DFT results

optB88-vdW//PBE0-D3(BJ) gives the gas-phase reaction Al(dmap)Cl2 → Al(CH3N(CH2)CH3)Cl2 + CH3CHO (dmap: 1-dimethylamino-2-propoxide) (remark: not checked against measurements) a ΔHr(T = 298 K) of 256.4 kJ mol⁻¹.
r2SCAN+rVV10 gives charge-compensated Be-doped HfO₂, space group Pbcn (No. 60), 3.12% cation-site doping, 1.56% of O sites vacant (fully relaxed Hf₃₁BeO₆₃ supercell, one special quasi-random structure) (remark: not checked against measurements) an energy referenced to the polar Pca21 structure of 65.4 meV per formula unit.
ωB97M-V/SMD//B3LYP-D4 predicts that Si-Si bond cleavage in Si(OH)₃-SiH₃ (a cluster model of silicon) by HF₂⁻ in aqueous solution (no further explicit waters, etchant at 1 mol/L, associative path) (remark: this method missed its lab check; the change with temperature is unreliable; B3LYP-D4 and ωB97M-V disagree, so the saddle may be misplaced; with so few waters the separated reactants lie too high, so the etchant seems too reactive) has a free energy of activation ΔG_act (80 °C, max. rise from reactants or any prior minimum) of 41.1 kJ mol⁻¹ and a log10 k (Eyring, per bond, k in s⁻¹, 80 °C, 1 M etchant) of 6.8.
harmonic transition-state theory on r2SCAN+rVV10//rev-vdW-DF2 gives the reaction Co(CH3CH(CH2)CH3)(tmeda)Cl* + H* → Co(tmeda)Cl* + CH3CH(CH3)CH3* on Al/Co-terminated CoAl(110) (tmeda: tetramethylethylenediamine) (remark: the same calculation in rev-vdW-DF2 missed its lab check on barriers; the energy of spin polarization is rev-vdW-DF2's; may be too high, as its change with spin is borrowed; the barrier may be far too high, as the path may not begin at the reactant's lowest pose; the path may not begin at the reactant's pose; the slab's lower magnetic state isn't used; further bonds break past the saddle) a log10(k_rev/s⁻¹) at 300 °C, per site at unit coverages of -1.5.